Simulation summary

## amine-functionalized monoclinic HfO2(001) bearing 3.8 bridging NH2 and 3.8 bridging OH groups per square nanometer, O atom (bonded to H and C, and to Hf of the surface; accepting an H bond from N, donating an H bond to O) of intact adsorbed EtOH, adsorbate coverage of 0.95 per nm²
r²SCAN ΔSCF on r²SCAN+rVV10 geometries results
remark: its lab check passed, but had no case like this; the surface is metastable, as it has a lower form
O 1s core-level binding energy (CLBE, from the surface's pre-adsorption vacuum level, aligned to one measured peak): 537.94 eV
ΔBE(O 1s) vs. the substrate peak: 3.23 eV
initial-state contribution to the O 1s core-level shift relative to the substrate peak: 1.87 eV
ΔBE_final(O 1s) vs. substrate peak: 1.36 eV

## (0001) surface of β-Si3N4 bearing 6.0 NH2 and 6.0 NH per square nanometer, band of the C-H stretch of CH2 bonded to C and N (the higher in wavenumber of 2 such; one mode per cell) at the reacting site before the step N-Hf(NH2)(NEtMe)2* + NH3 → N-Hf(NH2)2(NEtMe)* + HNEtMe (earlier: Hf(NEtMe)4 binds at N-H and loses NEtMe as HNEtMe, then NH3 replaces the grafted group's NEtMe with NH2, releasing HNEtMe), computational cell 1.5 nm² in area
rev-vdW-DF2 results
remark: such values missed their lab check in r2SCAN+rVV10
harmonic vibrational frequency: 2943 1/cm

## c-BAs, (Si_{As} + V_{B}) complex, lowest-energy configuration for each charge state
HSE results
remark: not checked against measurements
ΔV_rel (q = -2, E_F = E_V): -4.5 Å³
relaxation volume of the defect with charge -2, electron chemical potential at the CBM: -2.4 Å³
change in formation energy per unit tensile biaxial strain in the (001) plane for charge state -2 with the Fermi level at the valence band maximum: 63 meV/%
minimum ∂E_form/∂ε over orientations, uniaxial tension along [110] with lateral relaxation, charge state -2, Fermi level at E_v: -35 meV/%
strain coefficient of the formation energy (tension positive) for uniaxial loading along [110] with free lateral relaxation, most positive over orientations, charge -2, Fermi level at E_V: 97 meV/%

## Si(111) with one F on each top Si atom, etch step (*Si)2SiF2 + Br(g) → (*Si)SiBrF2 + *Si• (Br• breaking the Si-Si back bond; once the site has reacted with 1 F2), periodic surface cell, 1.15 nm² in area
r²SCAN+rVV10 results
remark: not checked against measurements; an adsorbed atom starts beneath the surface; the path was followed in a higher electronic state; without the halogen atom's spin-orbit coupling
ΔE from the separated reactants to the product: -1.75 eV

## the reaction HCl* → Cl* + H* on Si-terminated CoSi2(111) precovered with 9.9 Cl per nm², 1.12 nm² cell
rev-vdW-DF2 results
remark: the layer has a lower arrangement that the search missed; the surface itself rearranges; counts from the reactant's rearranged layer; may include a further rebuilding of the surface
transition-state Cl–H bond length for the bond being broken: 1.55 Å
transition-state imaginary-mode wavenumber with immobile slab atoms, sign dropped: 780 1/cm
net QTAIM charge on the adsorbate in the transition state: -0.27 e
zero-point energy correction to the forward activation energy: -0.08 eV

## 1L-GeSe in the SnS-type phase, at +2% strain along the armchair axis with the other axis held, in a form that is relaxed from a start with the two planes slid opposite ways, and the metals close together between the chalcogens, on the polar form's lattice
r²SCAN+rVV10 results
remark: not checked against measurements; the gap closes away from the polar form, so it's sensitive to the k-mesh
energy referenced to the polar state: -52.47 meV per 4-atom cell

## indium gallium oxide (amorphous, 1 In per 5 Ga), O atom (bonded to 1 In and 2 Ga; 3.62 Å from the defect) at interstitial H (charge -1; as a hydroxyl; nearest metals Ga at 2.4 Å, Ga at 2.6 Å, Ga at 2.7 Å, Ga at 2.7 Å and Ga at 2.8 Å)
LAK on r²SCAN geometries results
remark: such values missed their lab check; a learned potential made the glass; metals trap two of the electrons, and in HSE06 such forms are almost never as stable as charge +1
¹⁷O NMR quadrupolar coupling parameter C_Q: 6.07 MHz

## initially bare Au(111), after adsorbing 27.5 O per nm², 0.87 nm² cell
r²SCAN+rVV10 results
remark: a rebuilt layer, which a real surface needn't reach
number of severed backbonds in the slab cell: 50

## gaseous AlH(NH2)2, name: diamidohydridoaluminium
G0W0@ωB97X-D3(BJ)//ωB97X-D3(BJ) results
negative of the energy of occupied level 1 relative to vacuum, counted from the highest, degenerate levels grouped: 9.6 eV

## H2O* → OH* + H* on Mo(110) already carrying 2.9 × 10¹⁴ (CH3)3CN/cm², slab area 1.75 × 10⁻¹⁴ cm² per cell
rev-vdW-DF2 results
transition-state O–H bond length for the bond being broken: 1.17 Å
transition-state imaginary-mode wavenumber with immobile slab atoms, sign dropped: 1013 1/cm
net QTAIM charge on the adsorbate in the transition state: -0.34 e
zero-point energy correction to the forward activation energy: -0.17 eV

## GaAl3P4 (space group P-43m), Sn on Al's site, an ordered alloy
HSE results
remark: this method missed its lab check
highest stable charge state: 1 e
lowest stable charge state q: 0.00 e

## clean monoclinic ZrO2(-111), ordered monolayer of the thiol C7H8S (R-SH → RS* + H*, R = benzyl, H* on a surface anion), 1-molecule cell, 2.25 molecules/nm²
rev-vdW-DF2 results
remark: this kind of calculation missed its lab check; such changes were mostly too negative
work function shift ΔΦ on coating (vacuum-level step, excluding band bending): -0.48 eV

## SiH2CH3 adsorbate on Si-terminated Mo3Si(110) bearing 11.1 C atoms nm⁻², slab area 1.35 × 10⁻¹⁴ cm² per cell
rev-vdW-DF2 results
remark: the surface itself rearranges; the layer rearranges into a lower form than its reference; may include a further rebuilding of the surface
net Bader charge of the adsorbate: 0.21 e
adsorbate-induced work function change: -0.26 eV
ω_max of the adsorbate (harmonic): 3023 1/cm

## interfacial O vacancy in La-doped HfO2/SiO2 on Si(001), 4.8 Å into the amorphous HfO2 from interface 2, the first interface of SiO2 with HfO2, total charge 0, reaction: the O vacancy + H2 → 2 H on its cations
r²SCAN+rVV10 + transition-state theory with a kT/h prefactor results
remark: one path at one site in one model; not checked against measurements
base-10 logarithm of the reverse rate constant (s⁻¹) including zero-point energy at 125 °C: -15.2
base-10 logarithm of the reverse rate constant (s⁻¹) including zero-point energy at 400 °C: -3.5

## Si2Cl6 adsorbed on bare GaAs(110), coverage 0.74 per nm², intact
RPBE-D3//r²SCAN+rVV10 results
remark: the same calculation in r2SCAN+rVV10 missed its lab check; at best metastable, as a reacted form is lower in r2SCAN+rVV10
E_ads (negative for stable adsorption): -0.52 eV

## yttrium aluminum garnet (Al5Y3O12), Ba_{Y}
DD-RSH-CAM results
remark: a lower state may be missing; this method missed its lab check on levels
PL band width W(300 K) for electron capture by the 0 state: 0.76 eV

## Ti substituting for Al at the Σ5 (310)[001] symmetric tilt grain boundary in θ-CuAl2, 1.1 solute atoms per nm²
r²SCAN results
remark: not checked against measurements; may include another fault beside the boundary
segregation energy at the most favorable site relative to the corresponding bulk CuAl2 site, negative if segregating: -0.51 eV

## hexagonal Ru (space group P6_3/mmc), S at an Ru lattice site, (0001)⟨11-20⟩ edge dislocation,, 1/3⟨11-20⟩(0001) slip system, line direction ξ = ⟨1-100⟩, 1 defect per 9.3 Å of line length
r²SCAN on PBEsol geometries results
remark: this method missed its lab check in other metals
E_b to the dislocation, positive if attractive: 2.97 eV

## amorphous mixed oxide of indium, gallium and zinc in the atomic proportions 3:2:1, O atom (neighbours Ga at 1.82 Å (which has 4 O), Zn at 2.05 Å (4 O), Zn at 2.12 Å (5 O), In at 2.18 Å (5 O); 2.57 Å from the defect) at an O vacancy (charge 0; the missing O was bonded to 2 In and 1 Ga; nearest metals In at 1.7 Å, In at 1.8 Å, Ga at 2.4 Å, In at 3.0 Å and Ga at 3.4 Å)
LAK with a full core hole on r²SCAN geometries results
remark: such values missed their lab check; a learned potential made the glass
O K-edge NEXAFS onset shift referenced to the same atom without the defect: -0.34 eV
O K-edge XAS centroid shift vs. the same atom in the defect-free structure: -0.17 eV

## one Ag adatom on strained Ta(110) (ε_xx = ε_yy = +1.5%)
transition-state theory on r²SCAN+rVV10 results
remark: not checked against measurements
hop frequency per pathway in the easiest direction at 25 °C: 1.2e+07 s⁻¹
hop frequency per pathway in the easiest direction at 100 °C: 1.1e+08 s⁻¹
hop frequency per pathway in the easiest direction at 250 °C: 1.5e+09 s⁻¹
hop frequency per pathway in the easiest direction at 400 °C: 6.5e+09 s⁻¹

## α-cristobalite SiO2(101) with 4.9 single silanols per nm², reaction Ni(CO)4 → Ni(CO)3* + CO (neutral ligand's displacement), 1.63 nm² cell
r²SCAN+rVV10 results
remark: not checked against measurements
ΔE_ads before reaction (negative if bound): -0.50 eV
energy change on going from the separated reactants to the separated products: 0.86 eV
energy of the separated products relative to the separated reactants, at the best site found: 0.69 eV
energy of the adsorbed products relative to the separated reactants, before desorption: 0.67 eV
energy needed to release the adsorbed product into the gas phase: 0.20 eV

## reaction (Cp)* → CHCHCHCHCH* on Al-terminated NiAl(100)
harmonic transition-state theory on rev-vdW-DF2 results
remark: this method missed its lab check on barriers
log10 of the forward rate constant in s⁻¹ at 200 °C: -3.2
log10 of the forward rate constant in s⁻¹ at 300 °C: -0.3
log10 of the forward rate constant in s⁻¹ at 400 °C: 1.8
base-10 logarithm of the reverse reaction rate constant in s⁻¹ at 300 °C: 0.6

## the reaction Rh(EtCp)(CO)2* → Rh(EtCp)(CO)* + CO* on Rh(111) precovered with 1.3 (EtCp) per nm², 1.57 nm² cell
r²SCAN+rVV10//rev-vdW-DF2 results
remark: the same calculation in rev-vdW-DF2 missed its lab check on clean surfaces' barriers; the slab's lower magnetic state isn't used
barrier height from the adsorbed reactant to the transition state: 0.05 eV
E_TS − E(gas-phase reactant): -3.91 eV

## corundum (Al2O3), (Zn_{Al} + Zr_{Al}) complex, charge +1, spin 1/2, about C1 symmetry, nucleus: O with 3 Al at 1.86 to 1.94 Å and 1 Zn at 2.20 Å, 2.7 Å from the atom with the most spin
PBEsol on HSE06 geometries results
isotropic part of the ¹⁷O hyperfine tensor: -3.18 MHz
anisotropic part b of the ¹⁷O hyperfine interaction (A∥ = a_iso + 2b): -5.34 MHz
oxygen-17 quadrupole coupling constant (QCC): 2.28 MHz
N↑ − N↓ in the atom's Voronoi cell: 0.032 electrons

## a single Co adatom on Al(111) with Ru in a quarter of its top layer
r²SCAN+rVV10 results
remark: not checked against measurements; a lower site may have been missed; the adatom is metastable, as it's lower once it enters or rearranges the surface; functionals disagree on its spin; the added element's arrangement is assumed
exchange-mechanism migration barrier of the adatom at the surface: 0.084 eV

## SrTiO3 glass, reaction Ti-O + H2 → Ti-H + H-O of one molecule with one Ti-O bond, for cleavage of one typical 1.74 Å bond between the Ti under attack (bound to 5 O) and the departing O (bound to 1 Ti and 3 Sr, at 111°, 127° and 142° to that bond)
r²SCAN+rVV10 results
remark: this method missed its lab check on reaction energies; a learned potential made the glass; other bonds change too; the search is unsure in glasses with a metal; reducing the cations instead may be far more favourable; the attacked bond doesn't fully break
Δ_rG at 25 °C and gas partial pressures of 1 bar each: 1.26 eV
Δ_rG at 400 °C and gas partial pressures of 1 bar each: 1.76 eV
Δ_rG at 900 °C and gas partial pressures of 1 bar each: 2.43 eV

## alpha-BeO, Hf_{i} migration, path: the lowest for long-range travel within one plane, charge +2
r²SCAN results
remark: a rival form or path lies close; a doubtful electronic state; not checked against measurements
migration barrier at a hydrostatic volumetric strain of -1.5%: 2.328 eV
migration barrier at a hydrostatic volumetric strain of +1.5%: 2.149 eV
migration energy at +2% biaxial strain in the (001) plane: 1.817 eV
migration energy at -1% strain under uniaxial stress along [100], most favorable orientation: 2.192 eV
migration energy at +1% strain under uniaxial stress along [100], most favorable orientation: 2.068 eV

## pristine (0001) facet of Re, ordered monolayer of the phosphonic acid C4H11O3P (R-PO(OH)2 → RPO3H* + ½ H2, R = butyl), 1-molecule cell, 5.08 molecules/nm²
BEEF-vdW on rev-vdW-DF2 geometries results
remark: this kind of calculation missed its lab check; such changes were mostly too negative
work function shift ΔΦ on coating: -2.59 eV

## gaseous W(CO)4(PMe3), name: tetracarbonyl(trimethylphosphine)tungsten
binary-encounter-Bethe (BEB) theory on Hartree-Fock orbitals with an ωB97M-V threshold results
remark: not checked against measurements
maximum total EI cross section: 28.2 Å²
peak position of the electron-impact ionization cross section: 79 eV

## reaction intermediate of InF3 + SnCl4 → InClF2 + SnCl3F (ligand exchange, gas phase), singlet state, after bond formation but before bond cleavage
ωB97X-D3(BJ) results
entropy relative to the separated reactants at 298 K and 1 bar: -152.4 J/(mol K)
net Hirshfeld charge on the first reactant moiety: -0.09 e

## 4H-SiC (space group P6_3mc), Ir_{Si}, 4H polytype, charge -1, spin 1, on the hexagonal site of Si, about Cs symmetry, nucleus: Ir with 4 C at 2.01 to 2.08 Å, part of the defect and with the most spin
HSE results
remark: the ground state is unsure
N↑ − N↓ in the atom's Voronoi cell: 0.838 electrons
net s-electron spin within the atom's projector augmented-wave sphere: 0.041 electrons
local p-channel spin population (PAW-sphere projection): 0.041 electrons
N_d↑ − N_d↓ in the atom's PAW sphere: 0.595 electrons

## intact Ga-O bond near the interface of amorphous SiO2 on (-201) β-Ga2O3, 0.0 Å into the β-Ga2O3 from interface 1, total charge 0, reaction: Ga-O + HF → Ga-F + H-O
r²SCAN results
remark: one path at one site in one model; a route with other bond changes is lower; may include a change elsewhere in the stack; only H's modes are counted, with one too many at the saddle; not checked against measurements
zero-point energy of the transition state minus that of the reactant state, with hydrogen: -0.068 eV
ΔE_ZPE‡ (forward, D): -0.048 eV
ZPE correction to the reverse activation energy (H): -0.083 eV
ΔZPE‡_rev (D): -0.059 eV
change in reaction energy due to zero-point energy, for hydrogen: 0.014 eV
zero-point energy contribution to ΔE of reaction, with deuterium: 0.010 eV